Computed values

compound & symmetry & system & functional & remark & result \\
\hline
V$_{5}$Ge$_{3}$B & #193 & (11-22) surface & DFT (r2SCAN) & - & γ$_{surf}$ 2.10 J m⁻² \\
YCu$_{2}$Ga$_{3}$ & #191 & (11-20) surface & r2SCAN+rVV10 & - & vacuum work function 4.42 eV \\
HfZr$_{4}$C$_{4}$ & #2 & (100) surface & DFT (r2SCAN) & - & vacuum work function 3.41 eV \\
LaZrRh & #139 & (001) surface & r2SCAN+rVV10 & - & vacuum work function 2.48 eV \\
wurtzite GaN & P63mc & (10-10) surface & DFT (r2SCAN) & - & γ$_{surf}$ 1.87 J m⁻² \\
UNa2Te2O10 (100) & No. 12 & - & HSE06, as a correction to r2SCAN+rVV10 & - & ionization potential from the HSE06 hybrid functional 6.36 eV; EA (HSE06) 2.38 eV \\
In$_{16}$O$_{23}$ & #1 & spin-unpolarized & DFT (r2SCAN) & - & ρ$_{calc}$ 6.98 g/cm³; E$_{coh}$ 4.45 eV/atom \\
Mg$_{2}$Ga$_{2}$Te$_{5}$ & #164 & - & HSE06+D3 & - & calculated electronic band gap 0.87 eV \\
InSbS$_{4}$ & #10 & (010) surface & r2SCAN+rVV10 & - & γ$_{surf}$ 0.40 J m⁻² \\
MnGa2 & P4/mmm & - & DFT (r2SCAN) & - & heat of formation -0.16 eV/atom \\
Y$_{2}$PdGa & #51 & - & DFT (r2SCAN) & - & heat of formation -0.80 eV/atom \\
Zr4Cu2N & Fd-3m & - & DFT (r2SCAN) & - & magnetic moment per atom 0.14 μB/atom \\
Y$_{2}$NbCo$_{2}$ & #71 & - & DFT (r2SCAN) & - & magnetic moment per atom 0.00 μB/atom \\
MgHgZn2Se4 & I-42m & - & hybrid DFT (HSE06) & - & heat of formation -0.86 eV/atom \\
high carnegieite (NaAlSiO$_{4}$) & - & - & a fit to the RPA's screening (on r2SCAN's bands) & - & screening parameter μ 1.32 Å⁻¹ \\
dry ice (CO$_{2}$) & - & Br at an interstitial site (Br$_{i}$) & r2SCAN+rVV10, against HSE06's band edges & - & position of the defect's donor level below E$_{CBM}$ 7.03 eV; acceptor energy level E$_{A}$ measured from the top of the valence band 4.69 eV; depth ΔE of the deepest defect level from the closer of E$_{c}$ and E$_{v}$ 4.05 eV \\
Bi$_{3}$RuTa$_{12}$O$_{36}$ & #1 & - & DFT (r2SCAN) & the magnetic order is undecided & magnetic moment per atom 0.10 μB/atom \\
Pb$_{2}$SiSe$_{4}$ & #14 & - & r2SCAN+rVV10 & - & ρ$_{calc}$ 6.33 g/cm³; energy relative to competing phases -17 meV per atom; E$_{coh}$ 3.72 eV/atom \\
Sr$_{5}$CaO$_{6}$ & #12 & - & hybrid DFT (HSE06) & - & calculated electronic band gap 4.84 eV \\
Ca$_{2}$Ge$_{7}$O$_{16}$ & #117 & - & DFT (r2SCAN) & - & ρ$_{calc}$ 4.66 g/cm³; energy relative to competing phases 2 meV per atom; E$_{coh}$ 5.19 eV/atom \\
Cd4BeTe5 & I-4 & neutral Cd vacancy, Cd-rich & r2SCAN+rVV10 & - & ΔE$_{f}$ 2.80 eV \\
ZrNbC & #62 & - & DFT (r2SCAN) & - & elastic shear modulus 110 GPa; elastic modulus (E) 275 GPa \\
K$_{2}$RuO$_{4}$ & #62 & - & DFT (r2SCAN) & - & magnetic moment per atom 0.00 μB/atom \\
Na2OsO5 & P21/c & - & DFT (r2SCAN) & - & ρ$_{calc}$ 5.16 g/cm³; energy relative to competing phases -31 meV per atom; E$_{coh}$ 4.47 eV/atom \\